Q: What does GGA-PBEsol give for a (010)-oriented surface of HfTiGe2 (Amm2, #38) (film thickness 7.6 Å)?
A: The surface energy σ is 1.80 J/m^2.

Task: estimate the PET-OMAD-S (machine-learned potential) result for a (110)-oriented surface of chalcopyrite AgGaS2 (film thickness 4.0 Å).
Answer: surface energy σ 0.36 J/m^2

Q: What does GGA-PBEsol give for the (001) surface of Ni3Ga4 (C2/m) (4.6 Å film)?
A: The surface energy σ is 1.34 J/m^2.

Q: What does GGA-PBEsol give for a (110)-oriented surface of fluorite-type Al2Cu (film thickness 4.1 Å)?
A: The surface energy σ is 1.39 J/m^2.

Task: estimate the GGA-PBE result for a (11-20)-oriented surface of YNbN2S (P-6m2, #187) (film thickness 7.3 Å) (remark: doubtful: it includes the strain energy of another functional's geometry).
Answer: surface energy σ 0.70 J/m^2

Task: estimate the GGA-PBEsol result for a (110)-oriented surface of LaTaN2O (Fmmm, #69) (film thickness 5.6 Å).
Answer: surface energy σ 1.22 J/m^2

Task: estimate the r²SCAN result for a (100)-oriented surface of Si4C (I-4m2, #119) (film thickness 3.5 Å) (remark: doubtful: it includes the strain energy of another functional's geometry).
Answer: surface energy σ 1.03 J/m^2

Task: estimate the r2SCAN+SOC result for a (110)-oriented surface of ScTaRu2 (Fm-3m, #225) (film thickness 11.1 Å) (remark: doubtful: it includes the strain energy of another functional's geometry).
Answer: surface energy σ 2.57 J/m^2

Task: estimate the r²SCAN result for a (001)-oriented surface of WMoC (P21212, #18) (film thickness 12.0 Å).
Answer: surface energy σ 3.34 J/m^2

Q: What does SevenNet-l3i5 (machine-learned potential) give for a (001)-oriented surface of W2Re (Fmmm, #69) (film thickness 19.9 Å)?
A: The surface energy σ is 3.20 J/m^2.

Task: estimate the SevenNet-0 (machine-learned potential) result for a (010)-oriented surface of Hg2Zn3SeTe4 (Imm2, #44) (film thickness 4.3 Å).
Answer: surface energy σ 0.11 J/m^2

Q: What does GGA-PBEsol give for a (100)-oriented surface of WAs2 (C2/m, #12) (film thickness 12.0 Å) (remark: doubtful: it includes the strain energy of another functional's geometry)?
A: The surface energy σ is 1.35 J/m^2.

Task: estimate the PET-OMAD-S (machine-learned potential) result for a (010)-oriented surface of TiSi (Cmmm, #65) (film thickness 4.2 Å).
Answer: surface energy σ 1.25 J/m^2

Q: What does r²SCAN give for a (100)-oriented surface of KCdSb (P4/nmm, #129) (film thickness 14.4 Å)?
A: The surface energy σ is 0.36 J/m^2.

Q: What does MACE-MPA-0 (machine-learned potential) give for a (10-10)-oriented surface of Pt2B (P63/mmc, #194) (film thickness 10.2 Å) (remark: doubtful: the cells may differ in a second way, such as a distortion that only some of them made, so their differences needn't come from the stated change)?
A: The surface energy σ is 1.11 J/m^2.

Q: What does GGA-PBEsol give for a (001)-oriented surface of CaBi2 (Cmcm, #63) (film thickness 6.8 Å)?
A: The surface energy σ is 0.72 J/m^2.

Task: estimate the LDA result for a (001)-oriented surface of TiNbN2 (I41/amd, #141) (film thickness 6.5 Å) (remark: doubtful: it includes the strain energy of another functional's geometry).
Answer: surface energy σ 1.90 J/m^2

Q: What does MACE-MPA-0 (machine-learned potential) give for a (11-20)-oriented surface of 3R-CuInO2 (film thickness 6.6 Å)?
A: The surface energy σ is 0.81 J/m^2.

Q: What does revPBE+D3 give for a (11-20)-oriented surface of CsSbF6 (R-3, #148) (film thickness 4.1 Å)?
A: The surface energy σ is 0.27 J/m^2.

Q: What does GGA-PBE give for a (010)-oriented surface of PdNiGe2 (P21/m, #11) (film thickness 7.1 Å)?
A: The surface energy σ is 1.21 J/m^2.

Task: estimate the SevenNet-0 (machine-learned potential) result for a (10-10)-oriented surface of TaW2N3 (P-62c, #190) (film thickness 13.0 Å).
Answer: surface energy σ 1.33 J/m^2

Task: estimate the CHGNet 0.3.0 (machine-learned potential) result for a (101)-oriented surface of CaCo2As2 (I4/mmm, #139) (film thickness 3.7 Å).
Answer: surface energy σ 0.92 J/m^2

Q: What does GGA-PBEsol give for a (110)-oriented surface of zincblende GaP (F-43m, #216) (film thickness 3.9 Å)?
A: The surface energy σ is 0.70 J/m^2.
In the lab, it shows a surface energy of 0.94 J/m² ((110) face, fracture energy, fracture experiments).

Q: What does GGA-PBEsol give for a (0001)-oriented surface of quartz (SiO2) (P3221, #154) (film thickness 12.7 Å)?
A: The surface energy σ is 2.38 J/m^2.
In the lab, SiO2 (quartz, P3121) shows a mean surface energy of 0.78 J/m² (powder).